Simulation summary

* interfacial Al dangling bond backed by three N, with H added, in Si3N4 on the polar faces of Al0.25Ga0.75N, depth 0.7 Å in Al0.25Ga0.75N from interface 1 between metal-polar (0001) Al0.25Ga0.75N and Si3N4: r2SCAN meta-GGA (remark: one site in one model; a lower structure may be missing; not checked against measurements) hydrogen binding energy (> 0 if bound) relative to the interstitial 5.8 Å within Al0.25Ga0.75N, EF at mid-gap of Al0.25Ga0.75N 0.59 eV, ΔEb (positive if bound) with respect to H_i 5.8 Å deep in the Al0.25Ga0.75N, EF = E_CBM(Al0.25Ga0.75N) 2.59 eV
* initially unpassivated palladium (100) surface with chlorine adsorbed to an areal density of 13.2 atoms/nm², removal of one surface atom as Pd(g), 1.21 nm² surface cell: RPBE//r2SCAN+rVV10 (remark: not checked against measurements; a rebuilt layer, which a real surface needn't reach; an upper bound; its electronic state is in doubt; r2SCAN+rVV10's magnetism here may be an artefact) energy required for removal at the least strongly held site found, any ligands being taken from the surface 2.91 eV
* anatase TiO2 (I41/amd) with a 6.25% Ge fraction on the Ti sublattice (1.8×10²¹ cm⁻³), periodic dopants in the neutral charge state, lattice vectors of the r2SCAN-relaxed undoped host, spin-orbit effects omitted: TASK on r2SCAN geometries (remark: not checked against measurements) ratio of doped to pristine conduction band velocity where EF would lie with one electron per dopant, corrected for the array's zone folding 0.99, spectral weight of the unfolded conduction band at the level corresponding to one electron per dopant 88 %, relative Ge weight in conduction-band states at the one-electron-per-dopant filling level 0.0 %, projection of the pristine host conduction band onto the atom the dopant replaces, at the Fermi energy assuming one electron per dopant 6.0 %
* InGaZnO4 (P2/m, No. 10), defect pair of an Al substitutional on Ga and a native O interstitial, ordered cations, spin moment of 1 μB in the -1 charge state and 0 μB in the -2 charge state, with the -2 state in a metastable geometry: HISS + one-dimensional multiphonon theory with HSE06 coupling (remark: one charge is never the lowest (negative U); the pair isn't bound at some charges; one vibration describes it poorly; such values missed their lab check badly, and real capture can be far faster) electron capture cross section by direct multiphonon emission at 300 K for the defect in charge state -1 6e-19 cm²
* monoclinic HfO2 (P21/c, No. 14), defect pair of a Lu substitutional on Hf and a Zr substitutional on Hf, charge +1, spin 1, about C1 symmetry, nucleus: O with 1 Zr at 2.07 Å, 1 Hf at 2.10 Å, 1 O at 2.34 Å and 1 Lu at 2.43 Å, 2.95 Å from the atom with the most spin: HSE06 hybrid DFT isotropic hyperfine interaction with the oxygen-17 nucleus -26.4 MHz, A_dip(¹⁷O) (A∥ = A_iso + 2A_dip) -38.1 MHz, quadrupolar coupling constant χ of oxygen-17 -8.82 MHz, EFG asymmetry (Vxx − Vyy)/Vzz 0.33, ∫(ρ↑ − ρ↓) dV over the atom's Voronoi cell 0.486 electrons, integrated s spin density inside the atomic PAW sphere 0.010 electrons
* bare In0.5Ga0.5As (110) substrate, F atom (bonded to Ga of the surface) of reacted XeF2 (split into Xe (with no bond to the surface), F (on Ga) and F (on As)), θ = 0.69 nm⁻²: PBEsol ΔSCF on r2SCAN+rVV10 geometries (remark: not checked against measurements; the alloy is an ordered stand-in; other products may be lower) F 1s XPS chemical shift referenced to the F atom bonded to Xe in the free XeF2 molecule -3.38 eV
* amorphous SiO2 with 4.1 F/nm², etch step (*O)2SiF2 + CF3(g) → (*O)SiF2• + *OCF3 (CF3• breaking the Si-O back bond, from the O side; once the site has reacted with 1 HF), initial bond lengths at one Si site: Si–F 1.56 and 1.57 Å, Si–O 1.60 and 1.60 Å, cell area 1.45 nm²: HSE06-D3(BJ)//r2SCAN+rVV10 (remark: this method missed its lab check on barriers; a structure isn't fully relaxed; one patch of a glass that a learned potential made; one site of one small amorphous model; semilocal DFT tends to lower or remove radicals' barriers; the surface is metastable, as it has a lower form) apparent activation barrier relative to the separated reactants 3.56 eV
* NH2 adsorbed on Mo(321) precovered with 6.3 Br per nm², 1.11 nm² cell: rev-vdW-DF2 shortest interfacial N–Mo bond, adsorbate N to surface Mo 2.09 Å, d(N–H) in the adsorbate 1.03 Å
* Ti3SiC2 (P63/mmc, No. 194), neutral Si vacancy, Si chemical potential set to that of the pure element: RPBE on rescaled r2SCAN geometries (remark: not checked against measurements) defect formation enthalpy ΔHf 1.91 eV
* amorphous gallium zinc oxide with an atomic Ga:Zn ratio of 1:2, Zn atom (bonded to 4 O; 2.38 Å from the defect) at interstitial H (charge +1; as a hydroxyl; nearest metals Zn at 2.4 Å, Zn at 2.5 Å, Zn at 2.6 Å, Zn at 3.2 Å and Zn at 3.2 Å): r2SCAN meta-GGA (remark: such values missed their lab check; a learned potential made the glass) ⁶⁷Zn NQCC (C_Q) 20.9 MHz, electric-field-gradient (EFG) asymmetry η 0.73
* cubic ZnS, defect pair of an Ag substitutional on Zn and the S vacancy, lowest-energy structure taken separately for each charge: r2SCAN meta-GGA (remark: not checked against measurements) lowest principal value of the force dipole tensor at defect charge q = -1, Fermi level at the top of the valence band (positive when it dilates the crystal) -13.6 eV, elastic dipole tensor, middle principal component, q = -1, EF at VBM, positive if the defect expands the lattice -10.9 eV, most positive principal value of the elastic dipole tensor for charge state -1, Fermi level pinned at the VBM (positive for an expansive defect) -10.9 eV
* aqueous [In(C3H7NO2)(OH)(H2O)4]²⁺, octahedral, singlet, ligand bound by 1 carboxyl O, protonated at amine N; ligand, in any protonation state: L-alaninate: B3LYP-D4/C-PCM with no outer waters max. harmonic vib. freq. 3807 1/cm
* zinc blende Si0.5Ge0.5 (F-43m, No. 216), Mn substitutional on Si, an ordered alloy, charge -1, spin 2, about Cs symmetry, nucleus: Si with 4 Ge at 2.37 to 2.41 Å, 3.95 Å from the atom with the most spin, mean of 3 alike: PBEsol on HSE06 geometries (remark: may be spin-contaminated; the isotropic part lacks core polarization) ²⁹Si a_iso -7.10 MHz, axial component b of the ²⁹Si hyperfine tensor (A∥ = a + 2b) -0.58 MHz
* an O vacancy near the interface of SiO2 on the polar faces of GaN, 1.2 Å into the amorphous SiO2 from interface 1, the Ga face, (0001), of GaN against SiO2: TASK (remark: one site in one model; the same calculation in HSE06 missed its lab check) Fermi level position above the GaN VBM where the stable charge state changes between +2 and 0 1.72 eV
* Σ3 (111)[1-10] symmetric tilt grain boundary of CsCl-structured NiAl with substitutional Sn on Ni sites, 1.76 solutes per nm² of boundary: LAK + Landauer transport (remark: the same calculation in r2SCAN missed its lab check on pure metals' clean boundaries; may not be converged) solute contribution to the specific grain boundary resistance 0.122 fΩ m², areal resistance 0.840 fΩ m², average reflection probability R 47.5 %, G/A (Landauer) 0.5661 ×10¹⁵ S/m²
* clean bixbyite Sc2O3(111), reaction Sc* + CH3COOH(g) → Sc(CH3COO)* + H* (on O) at a top Sc atom (originally bonded to 5 O), 1.67 nm² surface cell: HSE06-D3(BJ)//r2SCAN+rVV10 (remark: not checked against measurements; a state may be metastable) reaction energy of ligand uptake -2.42 eV
* bare β-Ga2O3(010), surface Ga atom (bonded to 5 O; 1.7 Å below the adsorbate-free surface's top heavy atom) beside reacted AlEt3 (split into C4H10Al (on Ga and O) and C2H5 (on Ga)), coverage 0.73 per nm²: r2SCAN on r2SCAN+rVV10 geometries (remark: the surface is metastable, as it has a lower form; other products may be lower) Bader atomic charge q(Ga) in the electronic ground state 1.94 e, Bader atomic charge q(Ga) in the core-hole final state, hole charge counted 2.32 e
* the reactant complex of the gas-phase abstraction Cu(Me-amd) + OH → Cu(CH3NC(CH2)NCH3) + H2O, doublet; Me-amd: N,N'-dimethylacetamidinate: ωB97X-D3(BJ) entropy relative to the separated reactants at 298 K and 1 bar -134.2 J/(mol K), length of the additional Cu-O bond between the two reactants 1.78 Å, Cu-O MBO (additional reactant–reactant bond) 1.06, Hirshfeld group charge Q of the atoms originating from the first reactant 0.37 e, excess of spin-up over spin-down electrons on the first reactant's atoms 0.84
* clean GaAs(110) surface, reaction Ga(C2H5)3(g) → Ga(C2H5)2* + C2H5* (dissociative adsorption; Ga(C2H5)2 goes to the As atom and C2H5 to the Ga atom) at two bonded surface atoms (bare Ga and bare As), 1.35 nm² surface cell: HSE06-D3(BJ)//r2SCAN+rVV10 (remark: not checked against measurements) binding energy before reaction (negative if bound) -1.52 eV, E(product) − E(separated reactants) -1.87 eV
* clean GaN(10-10), reaction NH3(g) → NH2* + H* (dissociative adsorption; NH2 goes to the In atom and H to the N atom) at two bonded surface atoms (bare In and bare N), 1.32 nm² cell: r2SCAN+rVV10 (remark: not checked against measurements) binding energy before reaction (negative if bound) -1.69 eV, E(product) − E(separated reactants) -2.05 eV
* c-Si (Fd-3m) at a substitutional Zn doping level of 7.7×10²⁰ cm⁻³ (atomic fraction 1.56%), periodic dopants in the neutral charge state, lattice vectors of the r2SCAN-relaxed undoped host, spin-orbit effects omitted: TASK on r2SCAN geometries (remark: the same calculation in HSE06 missed its lab check) optical effective mass of the undoped host at the same hole concentration in the rigid-band approximation 0.362 m_0, unscreened plasmon energy of the undoped host at matched hole density in the rigid-band approximation (RBA) 2.43 eV
* perovskite SrZrO3 with 1 Zn for Zr and 1 O vacancy in 8 formula units, lowest arrangement found, stress-free, space group P1, pseudocubic axes a ≤ b ≤ c: r2SCAN+rVV10 (remark: not checked against measurements) lattice constant a 4.083 Å, cell length b 4.087 Å, c lattice parameter 4.093 Å, V per formula unit 68.30 Å^3, average bond angle at the anions bridging octahedra 156.4 °, maximum absolute deviation of the lattice angles α, β, γ from 90° 0.3 °
* rutile SnO2 (P42/mnm), Cd on Sn's site, charge +1, spin 3/2, about C1 symmetry, nucleus: Sn with 6 O at 1.99 to 2.12 Å, 2.12 Å from the atom with the most spin: HSE06 hybrid DFT (remark: the isotropic part lacks core polarization) isotropic ¹¹⁹Sn hyperfine coupling constant A_iso 46.6 MHz, anisotropic part (A∥ − a)/2 of the ¹¹⁹Sn hyperfine interaction 1.53 MHz
* α-PdCl2(110), reaction Pd(NMe2)2* → Pd vacancy + Pd(NMe2)2(g) at a top Pd atom (originally bonded to 4 Cl), 1.55 nm² surface cell: rev-vdW-DF2//r2SCAN+rVV10 (remark: not checked against measurements) etch product desorption energy 5.02 eV
* aqueous-phase association [Ge(OH)4] + C6H5NO2 ⇌ [Ge(C6H4NO2)(OH)3(H2O)], ligand, in any protonation state: picolinate: ωB97M-V/SMD//B3LYP-D4 with no outer waters (remark: not checked against measurements, and ωB97M-V/SMD's mean absolute error on binding constants is 9.3 log units) log_10 K (25 °C) -1.3, standard molar Gibbs energy of reaction at 25 °C 7.2 kJ/mol
* α-Al2O3 (R-3c), interstitial Ta, net spin 2 μB at charge +1 and 1 μB at charge 0: DD-r2SCAN (remark: such values missed their lab check) lattice relaxation energy in charge state +1, starting from the relaxed structure of charge state 0 1.85 eV, Huang–Rhys factor in charge state +1, starting from the geometry of charge state 0 49, energy of the effective phonon mode at charge +1, 1D configuration coordinate for the +1/0 transition 32 meV, lattice relaxation energy in charge state 0, starting from the relaxed structure of charge state +1 1.34 eV, Huang–Rhys factor in charge state 0, starting from the geometry of charge state +1 32, energy of the effective phonon mode at charge 0, 1D configuration coordinate for the +1/0 transition 34 meV
* fifth transition state in the aqueous cleavage of the Si-O bond of SiF3-OAl(OH)3⁻ (a cluster model of a silicate of Al) by HF, 3 further explicit waters, etchant at 1 mol/L, associative path; at this point: Si-O breaks: ωB97M-V/SMD//B3LYP-D4 Wiberg bond index (WBI) for the Si-O bond to the departing group 0.06, IAO atomic charge at the Si centre 2.04 e, charge of the departing O atom in the intrinsic atomic orbital basis -0.96 e
* clean Si(001)-2×1, reaction Al (adatom) + Si (top layer) → Al (top layer) + Si (adatom) (an adatom's exchange into the top layer), 2.36 nm² cell: r2SCAN+rVV10 (remark: its electronic state is in doubt) ΔE_ZPE of the reaction -0.01 eV
* the gas-phase dissociation In(OH)(Me-amd)2 → In(Me-amd)2 + OH, Me-amd: N,N'-dimethylacetamidinato: B2GP-PLYP-D3(BJ)//ωB97X-D3(BJ) (remark: not checked against measurements) BDE(0 K) 3.93 eV
* SiHCl3 adsorbed on θ-TaN(0001), with a full layer of NH in the places of the next N, coverage 1.12 per nm², intact: r2SCAN+rVV10 (remark: not checked against measurements; an idealized termination) adsorption energy (negative if bound) -0.40 eV
* the gas-phase reaction Hf(N(CH3)2)3Cp + SiH(NH2)3 → HfH(N(CH3)2)3 + Si(NH2)3(cyclo[CHCHCHCHCH]), second reactant: a molecular model of a hydride on nitride; surface modeled: silicon nitride: transition-state theory with Eckart tunneling on PW6B95-D3(BJ)//ωB97X-D3(BJ) (remark: not checked against measurements; another of the model's groups binds in the highest saddle, which may lie too low) log10 k at 100 °C (high-pressure limit, k in cm³ molecule⁻¹ s⁻¹) -34.4, log10 k at 200 °C (high-pressure limit, k in cm³ molecule⁻¹ s⁻¹) -30.7, log10 k at 300 °C (high-pressure limit, k in cm³ molecule⁻¹ s⁻¹) -28.3, log10 k at 400 °C (high-pressure limit, k in cm³ molecule⁻¹ s⁻¹) -26.6
* V_O–2F complex near the o-Hf0.5Zr0.5O2(100)/a-SiO2 interface, 1.9 Å from interface 1 on the amorphous SiO2 side: HSE06 hybrid DFT (remark: one site in one model; not checked against measurements) binding energy (positive if bound) relative to 2 separate atoms of interstitial F 5.9 Å into the amorphous SiO2 (Fermi level at mid-gap of orthorhombic Hf0.5Zr0.5O2) 4.98 eV, binding energy (positive if bound) relative to 2 separate atoms of interstitial F 5.9 Å into the amorphous SiO2 (Fermi level at the CBM of orthorhombic Hf0.5Zr0.5O2) -0.59 eV